At the PBE0-D3(BJ)//ωB97X-D3(BJ) level, the gas-phase ligand exchange MoH2(EtCp)2 + Zn(C2H5)2 → MoH(C2H5)(EtCp)2 + ZnH(C2H5) (remark: not checked against measurements) shows an enthalpy change from reactants to products at 298 K of 51.1 kJ/mol.
According to r2SCAN ΔSCF on r2SCAN+rVV10 geometries, an O atom (in Cl2MoO2; bonded to Mo) of reacted MoO2Cl2 (turned into BrCl2MoO2 (with Br from the slab, on Si)) on Br/Si(100)-(2×1) (1 ML, one Br per dimer atom) (coverage 0.85 per nm²) (remark: not checked against measurements; other products may be lower) has an initial-state contribution to the O 1s core-level shift relative to O bonded to Mo in gas-phase MoO2Cl2 of 0.64 eV.
According to DFT (r2SCAN), an O atom (bonded to 2 Ga and 1 Zn; 2.49 Å from the defect) at an O vacancy holding two H (charge 0; as two H on metals; the missing O was bonded to 3 Ga; nearest metals Ga at 1.7 Å, Ga at 1.9 Å, Ga at 2.3 Å, Ga at 3.3 Å and Ga at 3.4 Å) in non-crystalline Ga-Zn oxide of metal composition Ga:Zn = 5:1 (remark: such values missed their lab check; a learned potential made the glass) has a ¹⁷O QCC (C_Q) of 6.06 MHz and an electric-field-gradient (EFG) asymmetry η of 0.56.
At the DFT (r2SCAN) level, wurtzite CdS (P63mc) with I on 2.78% of the S sites (5.5×10²⁰ cm⁻³) (periodic array of neutral dopants, at the undoped r2SCAN+rVV10 lattice) (remark: not checked against measurements) shows a SOC-induced change in EF − E_CBM (undoped host, rigid-band approximation, same electron concentration) of 0.000 eV.
At the HSE06 on r2SCAN geometries level, Al on Zn's site at the threading mixed (a+c) dislocation in ZnO (space group P63mc) (Burgers vector 1/3⟨11-23⟩, line along [0001], glide plane (1-100), lowest core structure found, one defect per 10.4 Å of line) (remark: the same calculation in r2SCAN missed its lab check in Si; the core shifts or is rebuilt, so it depends on the defects' spacing; may not be converged with the cell's size) shows a binding energy to the dislocation (positive = attractive) at a Fermi level 0.14 eV above the VBM of 0.49 eV and a binding energy to the dislocation (positive = attractive) at a Fermi level 2.45 eV above the VBM of 0.49 eV.
According to r2SCAN+rVV10, a free-standing (-111) film of 6 cation layers cut from monoclinic (P21/c) Hf0.5Zr0.5O2 (Hf and Zr in alternate planes, with 2 H2O taken up on each face, doped with 1 Ti for Hf per 44 Å² cell, dopants in the middle layers) (remark: not checked against measurements) has a dopant formation energy with rutile TiO2 as source and monoclinic HfO2 as sink of 0.346 eV per Ti.
According to r2SCAN+rVV10, one Ar atom in amorphous Y2O3 (at one cell's bottleneck, centred 1.89 Å from the nearest atom of the undisturbed glass, closest contact Ar to O 2.43 Å, at the transition state) (remark: a learned potential made the glass; bonds of the glass change; the gas only turns or shifts at the saddle; the barrier is only a lower bound for its path; a lower path may be missing) has a guest harm. vib. freq. (highest, glass fixed) of 290 cm-1 and a 2nd largest harmonic wavenumber of the guest species with the host immobilized of 250 cm-1.
According to r2SCAN+rVV10//rev-vdW-DF2, the reaction Ru(MeCp)2* → Ru(cyclo[C(CH2)CHCHCHCH])(MeCp)* + H* on Ru(0001) precovered with 10.1 H per nm² (1.59 nm² cell) (remark: the same calculation in rev-vdW-DF2 missed its lab check on clean surfaces' barriers; the search may have missed a lower arrangement of the layer; any barrier to entering the layer is left out) has an Ea,app (from the gas-phase reactant) of -0.93 eV.